Calculated properties

formula	case	theory	length of the new Si-Si bond in the product [Å]
(111)-oriented Si surface capped with H atoms	reaction SiHCl3(g) + H* → SiHCl2* + HCl(g) (exchange with a surface group; the two bonds swap partners) at a surface Si atom, A_cell = 1.15 nm²	r²SCAN+rVV10	2.34